Simulation summary

We ran r2SCAN+rVV10 on a free-standing (001) film of 6 cation layers cut from tetragonal (P42/nmc) ZrO2 (indexed on a 3.6 × 3.6 × 5.2 Å cell, with 1 NH3 taken up on each face per 26 Å² cell) (remark: not checked against measurements; the film left that phase as it relaxed, and what it became depends on the search) and found that its excess stress per surface in the direction of the 5.08 Å cell edge (positive values tensile) is -0.15 N/m, its excess stress per surface transverse to the 5.08 Å cell edge (positive values tensile) is -0.88 N/m and its magnitude of the excess shear stress per face along the 5.08 Å cell edge is 1.86 N/m.